{"compound": "(010) F6 Ge2 Pb1 surface", "space_group": "C2/m", "system": "10.4 Å slab", "method": "OFR2", "ionization energy [eV]": 5.9}
{"compound": "KNaZnSe2", "system": "(001) film, about 8 Å thick (on the ordered crystal's own axes), with Te for the outermost Se", "method": "HSE06", "ionization energy [eV]": 5.3}
{"compound": "In4 S2 Se3 Te1", "system": "neutral Te_S center (site 1 of 2) in a sheet, 20-site supercell", "method": "r²SCAN+SOC", "remark": "doubtful", "ionization energy [eV]": 5.8}
{"compound": "In2AlAs3", "space_group": "C2221", "system": "(110) surface, 16.9 Å film", "method": "HSE06", "ionization energy [eV]": 5.0}
{"compound": "(010) Cd1 H1 K2 Sb1 surface", "space_group": "P2₁/m", "system": "7.2 Å slab", "method": "BLYP+D3", "ionization energy [eV]": 2.6}
{"compound": "(110) Cd2 S1 Se1 surface", "space_group": "I4₁/amd", "system": "7.8 Å slab", "method": "LDA", "ionization energy [eV]": 5.3}
{"compound": "(001) Ge1 N2 Sr1 surface", "space_group": "P2₁/c", "system": "13.1 Å slab", "method": "optB88-vdW", "ionization energy [eV]": 3.5}
{"compound": "(100) In4 S3 Se3 surface", "space_group": "C2", "system": "19.6 Å slab", "method": "TM", "ionization energy [eV]": 5.9}
{"compound": "Ge1 S5 Se5 Sn4", "system": "sheet", "method": "PBEsol", "remark": "doubtful", "ionization energy [eV]": 6.2}
{"compound": "(112̄0) Al2 N1 P1 surface", "space_group": "R3m", "system": "8.7 Å slab", "method": "HSE06", "ionization energy [eV]": 5.4}
{"compound": "(100) Cd1 Hg2 S1 Te2 surface", "space_group": "Cmc2₁", "system": "13.3 Å slab", "method": "LDA", "ionization energy [eV]": 5.4}
{"compound": "B1 F6 In1 Sr1", "space_group": "P1", "system": "sheet, thickness of 2 layers", "method": "rVV10", "remark": "doubtful", "ionization energy [eV]": 7.3}